Calculated properties

We ran HSE06 on sulfur-site boron in 2H-molybdenum disulphide (space group P6_3/mmc, hexagonal) (with the pure elements as reservoirs) (remark: not checked against measurements) and found that its formation energy for E_F in the middle of the band gap is 3.30 eV, its thermodynamically stable charge state at E_F = E_VBM + E_g/2 is -1 e, its ΔE_f(q = 0) with the Fermi energy at the VBM is 3.92 eV and its ΔE_f(q = -1) with the Fermi energy at the VBM is 4.02 eV.

When Y on Zn's site in ZnTe (space group F-43m) (with the pure elements as reservoirs) is calculated with r²SCAN+rVV10 with HSE06 band edges (remark: not checked against measurements), the formation energy for E_F in the middle of the band gap is -0.90 eV and the thermodynamically stable charge state at E_F = E_VBM + E_g/2 is 1 e.

When interstitial Co in BN (space group F-43m) (with the pure elements as reservoirs) is calculated with HSE06 (remark: a lower state may be missing; a hybrid suits this metal reservoir poorly; not checked against measurements), the formation energy for E_F in the middle of the band gap is 11.95 eV, the thermodynamically stable charge state at E_F = E_VBM + E_g/2 is 1 e, the ΔE_f(q = +2) with the Fermi energy at the VBM is 8.03 eV, the ΔE_f(q = +1) with the Fermi energy at the VBM is 9.06 eV, the ΔE_f(q = 0) with the Fermi energy at the VBM is 12.71 eV and the ΔE_f(q = -1) with the Fermi energy at the VBM is 16.86 eV.

When interstitial O in zinc-blende CdS (space group F-43m) (with the pure elements as reservoirs) is calculated with HSE06 (remark: a lower state may be missing; not checked against measurements), the formation energy for E_F in the middle of the band gap is 0.35 eV, the thermodynamically stable charge state at E_F = E_VBM + E_g/2 is 0.00 e, the ΔE_f(q = +1) with the Fermi energy at the VBM is -0.33 eV and the ΔE_f(q = 0) with the Fermi energy at the VBM is 0.35 eV.

When phosphorus-site sulfur in In4AsP3 (space group P-43m, cubic) (an ordered alloy, with the pure elements as reservoirs) is calculated with rev-vdW-DF2 with HSE06 band edges (remark: not checked against measurements), the formation energy for E_F in the middle of the band gap is -0.78 eV and the thermodynamically stable charge state at E_F = E_VBM + E_g/2 is 1 e.

We ran r²SCAN with HSE06 band edges on Mg on In's site in InAl7N8 (space group Cm) (an ordered alloy, with the pure elements as reservoirs) (remark: not checked against measurements) and found that its formation energy for E_F in the middle of the band gap is -1.43 eV and its thermodynamically stable charge state at E_F = E_VBM + E_g/2 is -1 e.

When hafnium-site germanium in HfZrO4 (HZO) (space group P-1, triclinic) (an ordered alloy, with the pure elements as reservoirs) is calculated with rev-vdW-DF2 with HSE06 band edges (remark: not checked against measurements), the formation energy for E_F in the middle of the band gap is 6.81 eV and the thermodynamically stable charge state at E_F = E_VBM + E_g/2 is 0.00 e.

We ran r²SCAN with HSE06 band edges on interstitial Cr in 4H-SiC (space group P63mc) (with the pure elements as reservoirs) (remark: a lower state may be missing; not checked against measurements) and found that its formation energy for E_F in the middle of the band gap is 5.59 eV and its thermodynamically stable charge state at E_F = E_VBM + E_g/2 is 1 e.

When an interstitial silicon atom in monoclinic arsenic tritelluride (with the pure elements as reservoirs) is calculated with HSE06 (remark: a lower state may be missing; not checked against measurements), the formation energy for E_F in the middle of the band gap is 0.73 eV, the thermodynamically stable charge state at E_F = E_VBM + E_g/2 is 2 e, the ΔE_f(q = +4) with the Fermi energy at the VBM is -0.25 eV and the ΔE_f(q = +2) with the Fermi energy at the VBM is -0.03 eV.

When an interstitial tantalum atom in beta-gallium(III) oxide (with the pure elements as reservoirs) is calculated with r²SCAN with HSE06 band edges (remark: a lower state may be missing; an unsure finite-size correction; not checked against measurements), the formation energy for E_F in the middle of the band gap is -1.61 eV and the thermodynamically stable charge state at E_F = E_VBM + E_g/2 is 5 e.

When an interstitial silver atom in ZrO2 (zirconium dioxide) (space group Pca2_1, orthorhombic) (with the pure elements as reservoirs) is calculated with r²SCAN with HSE06 band edges (remark: a lower state may be missing; not checked against measurements), the formation energy for E_F in the middle of the band gap is 5.43 eV and the thermodynamically stable charge state at E_F = E_VBM + E_g/2 is 1 e.

When aluminum-site arsenic in 2H-aluminum nitride (with the pure elements as reservoirs) is calculated with r²SCAN with HSE06 band edges (remark: not checked against measurements), the formation energy for E_F in the middle of the band gap is 5.76 eV and the thermodynamically stable charge state at E_F = E_VBM + E_g/2 is 2 e.

When Zr on W's site in 2H-WSe2 (space group P63/mmc) (with the pure elements as reservoirs) is calculated with rev-vdW-DF2 with HSE06 band edges (remark: not checked against measurements), the formation energy for E_F in the middle of the band gap is -1.53 eV and the thermodynamically stable charge state at E_F = E_VBM + E_g/2 is -2 e.

We ran rev-vdW-DF2 with HSE06 band edges on an interstitial fluorine atom in orthorhombic germanium selenide (with the pure elements as reservoirs) (remark: a lower state may be missing; not checked against measurements) and found that its formation energy for E_F in the middle of the band gap is -2.16 eV and its thermodynamically stable charge state at E_F = E_VBM + E_g/2 is 1 e.

When indium-site tungsten in c-indium(III) oxide (on the 24d site with 6 O neighbours at a mean 2.19 Å, with the pure elements as reservoirs) is calculated with rev-vdW-DF2 with HSE06 band edges (remark: a lower state may be missing; not checked against measurements), the formation energy for E_F in the middle of the band gap is -4.19 eV and the thermodynamically stable charge state at E_F = E_VBM + E_g/2 is 3 e.

When an interstitial fluorine atom in Ge4Se3S (space group P-1, triclinic) (an ordered alloy, with the pure elements as reservoirs) is calculated with r²SCAN+rVV10 with HSE06 band edges (remark: a lower state may be missing; not checked against measurements), the formation energy for E_F in the middle of the band gap is -2.44 eV and the thermodynamically stable charge state at E_F = E_VBM + E_g/2 is 1 e.